the study of adsorption in HSE06 (starting from r²SCAN's structures) predicts that the (1-12) surface of BaSrPrNbO6 (space group P-1) has a HSE06 adsorption energy of CO of -1.29 eV.
HSE06 gives Ba8O24Sb4Zr3 (space group #164) a net magnetic moment μ of 0.0 μB/atom.
r²SCAN gives Co5U (space group #166) a ρ_calc of 11.23 g cm⁻³, a formation energy ΔE_cp relative to the most competing phases of 35 meV/atom, an E_coh of 4.87 eV/atom and a DOS at the Fermi level of 0.85 per eV per atom.
BEEF-vdW, on RPBE's structures gives a (001) slab of CuPd6Te (space group #12) an E_ads(C) from BEEF-vdW of 2.02 eV, a BEEF-vdW adsorption energy of CH3 of 0.88 eV and a carbon adsorption energy minus CH3 adsorption energy calculated with the BEEF-vdW functional of 1.14 eV.